the reaction CH3CH2CHCH2* → CH3CHCHCH2* + H* on Ru(0001) by harmonic transition-state theory on r2SCAN+rVV10//rev-vdW-DF2 (remark: the same calculation in rev-vdW-DF2 missed its lab check on barriers) → log10 of the forward rate constant in s⁻¹ (200 °C) 9.9, log10 of the forward rate constant in s⁻¹ (300 °C) 10.5, log10 of the forward rate constant in s⁻¹ (400 °C) 11.0, log10 of the backward rate constant in s⁻¹ (300 °C, per site at unit coverages) 5.9, log10 of the reaction probability per collision from the gas (300 °C) 0.0
H₂O* dissociation to OH* + H* on O/Mo(110) with 8.0 O atoms/nm², surface cell area 1.12 nm² by harmonic transition-state theory on RPBE//rev-vdW-DF2 (remark: the barrier may be too high, as the path starts above the reactants' lowest state) → log10 of the forward rate constant in s⁻¹ (200 °C) 5.2, log10 of the forward rate constant in s⁻¹ (300 °C) 6.6, log10 of the forward rate constant in s⁻¹ (400 °C) 7.5, log10 of the backward rate constant in s⁻¹ (300 °C, per site at unit coverages) 0.5